Calculated properties

- clean (100) surface of TiN, reaction SiMe3(NEt2) → C7H18NSi* + H* (by C-H scission, with the H going to the surface's N; SiMe3(NEt2) = (diethylamino)trimethylsilane), 1.16 nm² cell: rev-vdW-DF2//r2SCAN+rVV10 (remark: r2SCAN+rVV10 missed its lab check on barriers) activation barrier from the adsorbed state 1.18 eV, transition-state energy relative to the separated reactants 0.39 eV
- hydrogen-terminated silicon (111) with one Si-H bond per top-layer atom, etch step (*Si)SiH2F + HF(g) + H2O(g) → *SiH + H2O(g) + SiH2F2(g) (HF breaking the last Si-Si back bond, with H2O as the proton's relay), 1.15 nm² cell: r2SCAN+rVV10 (remark: this method missed its lab check on barriers) activation energy from the adsorbed state 0.98 eV, transition-state energy relative to the separated reactants 0.14 eV, reverse activation barrier with respect to the adsorbed final state 1.82 eV
- Mo(110) clean surface, reaction AlMe2(OiPr) → AlMe(OiPr)* + Me* (dissociative adsorption), 1.12 nm² cell: RPBE//r2SCAN+rVV10 (remark: r2SCAN+rVV10 missed its lab check on barriers; a higher saddle may lie on the way; the saddle covers only a later part of the step) forward barrier from the beginning of the reaction path 0.05 eV, transition-state energy relative to the separated reactants -0.89 eV, E_a,rev 0.23 eV
- bare C54-TiSi2(001), reaction MoO2Cl2 → MoOCl* + O* + Cl* (in which further bonds part too), 1.57 nm² cell: RPBE//r2SCAN+rVV10 (remark: r2SCAN+rVV10 missed its lab check on barriers; a lower path may exist; other bonds change too; the slab has a lower form) activation barrier from the adsorbed state 0.31 eV, transition-state energy relative to the separated reactants -3.18 eV
- 2×1-reconstructed clean Si(001) surface at −3.0% biaxial in-plane strain, reaction Bi (second layer) + Si (top layer) → Bi (top layer) + Si (second layer) (direct exchange between the top two layers; the two bonded atoms swap places directly, with no adatom or vacancy to help), 2.22 nm² cell: RPBE//r2SCAN+rVV10 (remark: not checked against measurements) activation energy from an intermediate 0.49 eV, E_a,rev 1.72 eV
- clean GaP(110), reaction Mg(C5H5)2(g) → MgC5H5* + C5H5* (dissociative adsorption; MgC5H5 goes to the Ga atom and C5H5 to the P atom) at two top atoms that surface each other across a trough (bare Ga and bare P), 1.25 nm² cell: rev-vdW-DF2//r2SCAN+rVV10 (remark: r2SCAN+rVV10 missed its lab check on barriers; the saddle covers only part of the step) activation energy from the adsorbed state 0.96 eV, transition-state energy relative to the separated reactants 0.01 eV, reverse barrier (from the adsorbed state) 0.28 eV, overall reaction barrier, maximum energy rise from any state to a subsequent state 0.96 eV
- Mo native oxide, modeled as a-MoO₃ with 4.1 OH/nm², reaction O-H* + HfCl4 → O-HfCl3* + HCl, 1.46 nm² cell: ωB97M-V//r2SCAN+rVV10 (remark: r2SCAN+rVV10 missed its lab check on barriers; one patch of a glass that a learned potential made) activation barrier from the adsorbed state 0.67 eV, transition-state energy relative to the separated reactants -0.44 eV
- 4H-SiC(11-20) covered with H, reaction CH3(g) + H* → CH4(g) (abstraction by a radical) at a surface Si atom, 1.07 nm² cell: rev-vdW-DF2//r2SCAN+rVV10 (remark: r2SCAN+rVV10 missed its lab check on barriers) activation energy from the adsorbed state 0.09 eV, transition-state energy relative to the separated reactants -0.06 eV, E_b,rev referenced to the adsorbed products 0.99 eV, effective energy barrier including the desorption step (largest climb from any state to any later state) 0.14 eV
- fluorinated ZnO(10-10) in the wurtzite structure, 11.9×10¹⁴ F/cm², ligand transfer F* + GeCl4 → Cl* + GeFCl3, which hands Cl to a top Zn atom (originally bonded to 4 F and 1 O), 1.34 nm² cell: rev-vdW-DF2//r2SCAN+rVV10 (remark: r2SCAN+rVV10 missed its lab check on barriers; the surface is metastable, as it has a lower form) activation energy from the adsorbed state 0.50 eV, transition-state energy relative to the separated reactants 0.10 eV, reverse barrier height referenced to the adsorbed products 0.86 eV, overall activation barrier including product desorption (maximum energy increase from any state to a subsequent one) 0.50 eV
- non-crystalline SiO₂ with 4.1 surface OH groups per square nanometer, reaction C3H9Si* + NH3 → C3H11NSi + H* at a full inhibitor layer of (dimethylamino)trimethylsilane (bound by SiMe3(NMe2) + H* → SiC3H9* + C2H7N; 2.8 per nm²), 1.45 nm² cell: HSE06-D3(BJ)//r2SCAN+rVV10 (remark: r2SCAN+rVV10 missed its lab check on layers' densities and losses; one patch of a glass that a learned potential made; the slab has a lower form) activation barrier from the adsorbed state 1.27 eV, transition-state energy relative to the separated reactants 0.94 eV, reaction energy with the products still adsorbed, referenced to the separated reactants 0.23 eV, energy of the separated products relative to the separated reactants 1.15 eV, E_des of the gaseous product 0.92 eV
- H-covered Si(001)-2×1, with its top three layers of Ge, reaction H* + H* → H2(g) (recombinative desorption) at neighbouring atoms of two dimers in one row (Ge-H and Ge-H), 2.36 nm² cell: HSE06-D3(BJ)//r2SCAN+rVV10 (remark: r2SCAN+rVV10 missed its lab check on barriers; no saddle was found) barrier height 1.72 eV
- Ir(111) with 1.0 F per nm² on its terrace, etch step *IrF4 + *F → IrF5(g) (the Ir is an adatom, and takes F from the terrace), 1.02 nm² cell: r2SCAN+rVV10 (remark: not checked against measurements; a higher saddle may lie on the way; other bonds change too) activation energy barrier 0.74 eV, reverse barrier height referenced to the adsorbed products 0.47 eV
- a-HfO₂, reaction Hf-O + NH3 → Hf-NH2 + H-O of one molecule with one Hf-O bond, at one 1.92 Å bond picked for a low transition state and for a low product, with the attacked Hf bonded to 7 O, and the leaving O to 2 Hf at an angle of 113° to the bond: r2SCAN+rVV10 (remark: barely checked against measurements; a learned potential made the glass; other bonds change too; probably about 0.2 eV too low, to judge by coupled cluster on molecules; the search is unsure in glasses with a metal; includes the molecule's move from another atom, where it may react more easily; the attacked bond doesn't fully break) ΔE‡ relative to the molecule's lowest minimum beside the bond 0.71 eV
- β-Si₃N₄(0001) with 6.0 × 10¹⁴ NH₂/cm² and 6.0 × 10¹⁴ NH/cm², etch step (*N)2(*NH)SiF + HF(g) → (*N)2SiF2···*NH2 (HF adding across the Si-N back bond (to *NH); biaxially strained by +4%), 1.62 nm² cell: RPBE//r2SCAN+rVV10 (remark: r2SCAN+rVV10 missed its lab check on barriers; a higher saddle may lie on the way) activation energy from the adsorbed state 1.49 eV, transition-state energy relative to the separated reactants 1.01 eV, E_a,rev 0.39 eV
- 2×1-reconstructed Ge(100) with each dimer atom terminated by one H, reaction Ge-H* + SiMe3(NMe2) → Ge-SiMe3* + HNMe2 (ligand exchange on a hydrogen-ended surface), 1.28 nm² cell: HSE06-D3(BJ)//r2SCAN+rVV10 (remark: not checked against measurements) activation energy from the adsorbed state 0.78 eV, transition-state energy relative to the separated reactants 0.19 eV, E_b,rev referenced to the adsorbed products 0.88 eV, effective energy barrier including the desorption step (largest climb from any state to any later state) 0.78 eV
- non-crystalline Ta₂O₅ with 4.7 surface OH groups per square nanometer, reaction O-H* + HfCpCl3 → O-HfCl3* + CpH (HfCpCl3 = trichloro(cyclopentadienyl)hafnium), 1.27 nm² cell: ωB97M-V//r2SCAN+rVV10 (remark: r2SCAN+rVV10 missed its lab check on barriers; includes a surface proton's move; one patch of a glass that a learned potential made; other bonds change too; the slab has a lower form) activation barrier from the adsorbed state 1.52 eV
- Nb(110) with 7.3 F per nm² on its terrace, etch step *NbF2 + *F → NbF3(g) (the Nb is an adatom, and takes F from the terrace), 1.23 nm² cell: RPBE//r2SCAN+rVV10 (remark: not checked against measurements) activation energy barrier 0.63 eV, reverse barrier height referenced to the adsorbed products 0.02 eV
- non-crystalline Al₂O₃ with 7.2 surface OH groups per square nanometer, reaction OH* + Si(nBu)(OH)3 → C4H11O3Si* + H2O (Si(nBu)(OH)3 = butyltrihydroxysilane), 1.11 nm² cell: r2SCAN+rVV10 (remark: this method missed its lab check on barriers; one patch of a glass that a learned potential made; the slab has a lower form) activation barrier from the adsorbed state 0.55 eV, transition-state energy relative to the separated reactants -1.50 eV
- BPSG (Si₂₈B₆P₄O₇₅ model, Si:B:P = 14:3:2), reaction Si-O + NH3 → Si-NH2 + H-O of one molecule with one Si-O bond, mean over 3 typical bonds: r2SCAN+rVV10 (remark: barely checked against measurements; the glass is a bond-switching model; probably about 0.2 eV too low, to judge by coupled cluster on molecules; at some sites a higher saddle may lie on the way; at some sites it includes the molecule's move from another atom, where it may react more easily) ΔE‡ relative to the molecule's lowest minimum beside the bond 2.31 eV
- H-containing amorphous SiOCN (11 at.% H, simulated as Si₄₀O₄₀N₁₈C₁₀H₁₄), reaction Si-N + NH3 → Si-NH2 + H-N of one molecule with one Si-N bond, at one 1.77 Å bond picked as typical, with the attacked Si bonded to 1 O, 2 N and 1 C, and the leaving N to 3 Si at angles of 107° and 122° to the bond: r2SCAN on r2SCAN+rVV10 geometries (remark: barely checked against measurements; the glass is a bond-switching model; other bonds change too; probably about 0.2 eV too low, to judge by coupled cluster on molecules; includes the molecule's move from another atom, where it may react more easily; leaves out any barrier to the bond's final parting) ΔE‡ relative to the molecule's lowest minimum beside the bond 2.00 eV
- hydroxylated monoclinic-phase ZrO₂ (-111), bridging OH site density 4.5 per nm², reaction O-H* + SiH2(NEt2)2 → O-SiH2(NEt2)* + HNEt2 (first ligand exchange), 1.33 nm² cell: RPBE//r2SCAN+rVV10 (remark: r2SCAN+rVV10 missed its lab check on barriers; a higher saddle may lie on the way) activation energy from the adsorbed state 0.27 eV, transition-state energy relative to the separated reactants 1.05 eV, effective energy barrier including the desorption step (largest climb from any state to any later state) 1.05 eV
- monolayer MoS2, with one top S in 16 missing, etch step CHF3(g) → CHF2 (on 1 S) + F (on 2 Mo) (CHF3 breaking its C-F bond), 1.40 nm² cell: RPBE//r2SCAN+rVV10 (remark: not checked against measurements; its electronic state is in doubt) activation energy from the adsorbed state 2.00 eV, transition-state energy relative to the separated reactants 2.12 eV, E_TS − E_intermediate for the reverse step 0.43 eV, overall activation energy, taken as the largest climb from any state to a later one 2.12 eV
- Cu₂O(100) model of the Cu native oxide, with 5.6 bridging OH sites per nm², reaction C4H9S* → C4H8 + SH* at a full inhibitor layer of butanethiol (bound by BuSH + OH* → C4H9S* + H2O; 5.6 per nm²), 1.43 nm² cell: r2SCAN+rVV10 (remark: this method missed its lab check on layers' densities and losses) activation energy E_a 2.48 eV, energy of reaction to the adsorbed products 1.03 eV, E_rxn, separated final state 1.50 eV, E_des of the gaseous product 0.47 eV
- amorphous Si2N2O with 1.7 NH2, 3.4 OH and 3.4 NH per nm², reaction O-H* + AsH3 → O-AsH2* + H2, 1.18 nm² cell: HSE06-D3(BJ)//r2SCAN+rVV10 (remark: r2SCAN+rVV10 missed its lab check on barriers; its edge-sharing tetrahedra may be unusually reactive; one patch of a glass that a learned potential made; the slab has a lower form) activation barrier from the adsorbed state 2.45 eV, transition-state energy relative to the separated reactants 2.06 eV
- Ru(0001) with a terrace F density of 8.9 per nm², etch step *RuOF2 + *F → RuOF3(g) (the Ru is an adatom, and takes F from the terrace), 1.01 nm² cell: RPBE//r2SCAN+rVV10 (remark: not checked against measurements) activation energy barrier 0.46 eV, reverse barrier height referenced to the adsorbed products 0.59 eV
- H-passivated Si(001)-2×1, except at the reaction site, with a single subsurface As atom just below that site, reaction Cl* + H* → HCl(g) (recombinative desorption) at neighbouring atoms of two dimers in one row (Si-Cl and Si-H), 2.36 nm² cell: r2SCAN+rVV10 (remark: this method missed its lab check on barriers) barrier height 2.05 eV, E_b,rev referenced to the adsorbed products 0.11 eV, effective energy barrier including the desorption step (largest climb from any state to any later state) 2.18 eV
- Pt(111) with 8.4 F per nm² on its terrace, etch step *PtF4 + *F → PtF5(g) (the Pt is an adatom, and takes F from the terrace), 1.07 nm² cell: RPBE//r2SCAN+rVV10 (remark: not checked against measurements; a higher saddle may lie on the way; its electronic state is in doubt) activation energy barrier 0.33 eV, reverse barrier height referenced to the adsorbed products 0.41 eV
- clean GaN (10-10), reaction B(C2H5)3(g) → B(C2H5)2* + C2H5* (dissociative adsorption; B(C2H5)2 goes to the N atom and C2H5 to the Ga atom) at two top atoms that surface each other across a trough (bare Ga and bare N), 1.32 nm² cell: RPBE//r2SCAN+rVV10 (remark: r2SCAN+rVV10 missed its lab check on barriers) activation energy from the adsorbed state 0.60 eV, transition-state energy relative to the separated reactants 0.84 eV, E_a,rev 0.98 eV, overall reaction barrier, maximum energy rise from any state to a subsequent state 0.84 eV